According to PET-OMat-S (machine-learned potential), HfTaSb2 (P2_1) has a mean atomic volume of 21.2 Å3/atom.

According to mBEEF, the AgAuSn(110) surface (F-43m) (6.8 Å film) has an E_vac − EF of 4.56 eV.

At the DFT (PBEsol) level, a film, in (100) orientation, of Au4Ag5In (about 7 Å thick (on the ordered crystal's own axes), with Cu for the outermost Ag) shows an E_vac − EF of 4.65 eV.

According to TASK, the MoAs2(110) surface (C2/m) (9.1 Å film) has an E_vac − EF of 4.53 eV.

According to MS-B86bl, Pd2AgSn2 (P-3m1) (remark: doubtful: it includes the strain energy of another functional's geometry) has an enthalpy of formation of -0.43 eV atom⁻¹.

At the r2SCAN+D3(BJ)-ATM+SOC level, Al substituting for Zn (site 2 of 5) in Cd2Zn5Te7 (P1) (1 in 10) (remark: doubtful: it includes the strain energy of another functional's geometry) shows a substitution energy of 1.37 eV.

According to DD-RSH-CAM, Cs2MgI4 (I4/mmm) has a calculated largest Eg near the Fermi energy of 4.790 eV and a calculated energy gap between occupied and unoccupied states of 4.790 eV.

At the GW (G0W0@r2SCAN) level, Te at the Se position (TeSe) (site 4 of 4) in HfZrS2Se2 (P3m1) (1 in 16) shows a calculated largest Eg near the Fermi energy of 0.935 eV and a calculated energy gap between occupied and unoccupied states of 0.935 eV.

According to SevenNet-0 (machine-learned potential), Sc2Rh4Pt2B (I4/mmm) (remark: without LO-TO splitting) has a highest-frequency Γ mode without LO–TO splitting of 412 1/cm.

According to DFT (r2SCAN), As substituting for Co in L12 TaCo3 (Pm-3m) (1 in 24) has a lattice parameter a of 3.614 angstrom, an average nearest-neighbor distance at the 12-coordinate dopant site of 2.591 angstrom and a change in cell volume per atom of 1.112 %.

At the DFT (PBEsol) level, TiTaCo2 (P4/mmm) shows an incompressibility of 225 GPa.

According to DFT (r2SCAN), Fe5B2Ga (I4/mcm) has a DOS within ~0.4 eV of EF of 0.480 states/eV per atom, a DOS spin polarization near EF of -30.20 % and a maximum spin magnetic moment on a single atom of 2.601 Bohr magnetons.